DFT results

Within DFT-r2SCAN, Ta₂ScS₄ (space group No. 44) is found to have a magnitude of C_Q(Ta) of 725 MHz and a highest ν_NQR(Ta) of 153 MHz.
Within DFT-r2SCAN, CmO₂ (space group No. 225) is found to have a logarithmic volume derivative of the magnetic moment of 0.49 and a bulk modulus −V(∂P/∂V) of 167 GPa.
Within r2SCAN+rVV10, Zn₂CuTlBr₆ (space group No. 15) is found to have an atomic volume of 31 Å^3/atom.
PtAgTe₄ (space group No. 12) was studied in r2SCAN+rVV10, where its ε″ (interband, 3 eV) equals 7.5 and its ε″ (interband, 5 eV) equals 5.1.
GaZrCo₂ (space group No. 194) was studied in DFT-r2SCAN, where its density of states at the Fermi energy equals 0.57 per eV per atom.
Within GW (G₀W₀@r2SCAN), gallium vanadate (GaVO₄) (space group No. 12) is found to have a computed smallest valence-to-conduction band separation at the same k-point of 4.09 eV, a quasi-particle pole strength at the valence band top of 0.73, a QP weight at the CBM of 0.72, a computed band gap including spin-orbit coupling of 4.00 eV and a computed lowest direct energy gap with spin–orbit effects of 4.08 eV.
Within r2SCAN shifted to the HSE06 gap, kieserite-type MgSeO₄·H₂O is found to have a static refractive index n(0) of 1.63, an ε_∞ of 2.66, a refractive index at a wavelength of 589 nm of 1.65, an optical anisotropy Δn in the long-wavelength limit of 0.047, a birefringence (λ = 589 nm) of 0.047 and a ν_d of 62.
V₂PuBaO₈ (space group No. 12) was studied in DFT-r2SCAN, where its Pu magnetic moment equals 3.49 Bohr magnetons.